DFT-PBEsol gives trigonal Sc2AlF9 (P-3m1, no. 164) (-2.4% equibiaxial strain in (0001)) (remark: without LO-TO splitting) a highest phonon wavenumber at q = 0 (without LO–TO splitting) of 711 cm-1. DFT-PBEsol predicts that Pb2Ti3O8 (C2/m) (+0.5% biaxial strain in the (010) plane) (remark: without LO-TO splitting) has a highest phonon wavenumber at q = 0 (without LO–TO splitting) of 660 cm-1. SevenNet-0 (machine-learned potential) gives hafnium lead carbide MAX phase (remark: without LO-TO splitting) a highest phonon wavenumber at q = 0 (without LO–TO splitting) of 460 cm-1. rVV10 predicts that monoclinic PdGa2S4 (C2/m, no. 12) (remark: without LO-TO splitting) has a highest phonon wavenumber at q = 0 (without LO–TO splitting) of 373 cm-1.